Simulation summary

At the PBEsol level, Cd3Al2P4 (#15) shows a lowest zone-center optical phonon frequency (negative if imaginary) of 40.58 cm-1. According to HSE12s, Zr2WAl2 (#127) has a lowest zone-center optical phonon frequency (negative if imaginary) of 83.21 cm-1. According to PET-MAD-S 1.6+D3(BJ) (machine-learned potential), BaScLiTe3 (#11) has a lowest zone-center optical phonon frequency (negative if imaginary) of 36.15 cm-1. At the PBEsol level, MnNbGaC (P-6m2) shows a lowest zone-center optical phonon frequency (negative if imaginary) of 85.56 cm-1. At the PET-OMat-S+D3(BJ) (machine-learned potential) level, C10H4Cl2N4Se4 (#14) (remark: doubtful: it relaxed to a cell whose proportions differ from the given one's by over 8%) shows a lowest zone-center optical phonon frequency (negative if imaginary) of 16.78 cm-1. At the HSE12s level, TaZnAl2 (#119) shows a lowest zone-center optical phonon frequency (negative if imaginary) of 139.5 cm-1. At the SevenNet-l3i5 (machine-learned potential) level, SrCu2GeO4 (#121) shows a lowest zone-center optical phonon frequency (negative if imaginary) of -87.54 cm-1. According to PBEsol, MnNiAl2 (#123) has a lowest zone-center optical phonon frequency (negative if imaginary) of 184.7 cm-1. At the r2SCAN level, TlICl6 (R-3m) shows a lowest zone-center optical phonon frequency (negative if imaginary) of -60.59 cm-1. At the PBEsol level, MgCd2Sn2S5 (#166) shows a lowest zone-center optical phonon frequency (negative if imaginary) of 50.95 cm-1. At the PBEsol level, PtCoGa (#12) shows a lowest zone-center optical phonon frequency (negative if imaginary) of 62.41 cm-1. At the PBEsol level, Y4IrNi3 (#139) shows a lowest zone-center optical phonon frequency (negative if imaginary) of 53.50 cm-1.